We ran transition-state theory on r2SCAN+rVV10 on the reaction C4H9S* + H2O → BuSH + OH* at a full inhibitor layer of butanethiol (bound by BuSH + OH* → C4H9S* + H2O; 5.6 per nm²) on Cu₂O(100) with a bridging OH density of 5.6 nm⁻², as a model of the native oxide on Cu (1.43 nm² cell, gas at 10 Pa) (remark: this method missed its lab check on layers' densities and losses) and found that its log10(r_net / s⁻¹) per site at 150 °C, competing reactions neglected is -19.0, its log10(r_net / s⁻¹) per site at 250 °C, competing reactions neglected is -15.2, its log10(r_net / s⁻¹) per site at 350 °C, competing reactions neglected is -12.5 and its log10(r_net / s⁻¹) per site at 450 °C, competing reactions neglected is -10.6.
We ran r2SCAN+rVV10 on a neutral C atom on N's site in H/GaN(0001) (H on three top atoms in four, 1.05 nm² cell) (remark: the polar slab has an unscreened field) and found that its Bader charge of the C atom (in the second atomic layer) is -1.40 e, its Bader charge of the C atom (in the fourth atomic layer) is -1.53 e and its Bader charge of the C atom (in the sixth atomic layer) is -1.50 e.
When the SiBr/W(110) adsorption system is calculated with optB88-vdW//rev-vdW-DF2 (remark: the same calculation in rev-vdW-DF2 missed its lab check), the formation energy relative to SiH₄(g), HBr(g) and H₂(g) is -2.55 eV.
We ran r2SCAN+rVV10 on zinc blende AlN doped with 33.3% Sc on the cation sites (stress-free, one quasi-random Al32Sc16N48 cell) and found that its effective CN of Al is 4.0, its d_mean(Al), bond length is 1.910 Å, its effective CN of Sc is 4.0, its d_mean(Sc), bond length is 2.073 Å, its effective CN of N is 3.8 and its d_mean(N), bond length is 1.949 Å.
When an O atom (neighbours Zn at 1.96 Å (which has 4 O), Zn at 1.97 Å (4 O), Zn at 2.08 Å (4 O), Zn at 2.18 Å (3 O); 2.72 Å from the defect) at an O vacancy (charge 0; the missing O was bonded to 4 Zn; nearest metals Zn at 1.4 Å, Zn at 1.7 Å, Zn at 2.1 Å, Zn at 2.5 Å and Zn at 3.6 Å) in amorphous indium zinc oxide with an atomic In:Zn ratio of 1:5 is calculated with HSE06 ΔSCF on r2SCAN geometries (remark: not checked against measurements; a learned potential made the glass), the O 1s core-level shift (CLS) from the mean O binding energy in the pristine film is -0.07 eV.
When the gas-phase reaction Al(CH3)2Cp → AlCp + C2H6 is calculated with PBE0-D3(BJ) (remark: not checked against measurements), the molar reaction enthalpy at 298 K is 51.2 kJ/mol and the Δ_rS(298 K, 1 bar) is 107 J/(mol K).
When a C atom (in C12H13Ru; bonded to H, 2 C and Ru; one of 5 alike) of reacted (benzene)(1,3-cyclohexadiene)ruthenium (split into C12H13Ru (on Al and Ru) and H (on Ru)) on bare RuAl(110) (coverage 1.00 per nm²) is calculated with r2SCAN ΔSCF on r2SCAN+rVV10 geometries (remark: not checked against measurements; other products may be lower), the core-level C 1s binding-energy shift (relative to C bonded to H, 2 C and Ru in gaseous Ru(C6H6)(chd), 1.42, 1.42 and 2.21 Å from its heavy neighbours, after adding the adsorbate-free surface's work function) is -1.30 eV, the initial-state part of the C 1s shift (relative to C bonded to H, 2 C and Ru in gaseous Ru(C6H6)(chd), 1.42, 1.42 and 2.21 Å from its heavy neighbours, after adding the adsorbate-free surface's work function) is 1.00 eV and the final-state (screening) part of the C 1s shift (relative to C bonded to H, 2 C and Ru in gaseous Ru(C6H6)(chd), 1.42, 1.42 and 2.21 Å from its heavy neighbours, after adding the adsorbate-free surface's work function) is -2.30 eV.
We ran optB88-vdW//rev-vdW-DF2 on the SiI₃* → SiI₂* + I* step on the Si-terminated IrSi(011) slab (axes b < a < c) (remark: not checked against measurements) and found that its ΔE_r (each adsorbed species calculated separately) is -0.79 eV.
When the reaction O-H* + HfCp(OMe)3 → O-Hf(C5H5)(OMe)2* + MeOH (HfCp(OMe)3 = (cyclopentadienyl)trimethoxohafnium) on methylated amorphous SiO₂ with 2.8 Si-CH₃/nm² and 1.4 OH/nm² (model of SiOCH) (1.45 nm² cell, gas at 10 Pa) is calculated with transition-state theory on r2SCAN+rVV10 (remark: this method missed its lab check on sticking probabilities; one patch of a glass that a learned potential made; the slab may have a lower form), the log10(r_net / s⁻¹) per site at 150 °C, competing reactions neglected is 4.1, the log10(r_net / s⁻¹) per site at 250 °C, competing reactions neglected is 3.4, the log10(r_net / s⁻¹) per site at 350 °C, competing reactions neglected is 2.2 and the log10(r_net / s⁻¹) per site at 450 °C, competing reactions neglected is 1.3.
When a Cl atom (bonded to 2 Ga of the surface) of the adsorbed product of the step MoO2Cl2 → MoO2Cl* + Cl* on pristine (010) facet of β-phase Ga₂O₃ (coverage 0.73 per nm²) is calculated with PBEsol ΔSCF on r2SCAN+rVV10 geometries (remark: not checked against measurements; the surface is metastable, as it has a lower form; the product may have lower forms), the Cl 2p3/2 binding energy minus that of Cl bonded to Mo in gaseous MoO₂Cl₂ is -1.16 eV.
We ran r2SCAN+rVV10 on wurtzite Al₀.₇₅Sc₀.₂₅N alloyed with Ga at 8.33% of the cation sites ((0001) film at -2% biaxial strain, one quasi-random Al32Sc12Ga4N48 cell) (remark: this method missed its lab check) and found that its kt² is 7.4 %.
When the band of the Si-H stretch of SiH bonded to three Si (5 modes per cell) at the reacting site before the step Si-H* + Hf(NEtMe)4 → Si-Hf(NEtMe)3* + HNEtMe on Si(111) with a full monolayer of H in on-top sites (1.2 nm² cell) is calculated with rev-vdW-DF2 (remark: not checked against measurements), the infrared intensity per cell for polarization perpendicular to the surface is 76 km/mol.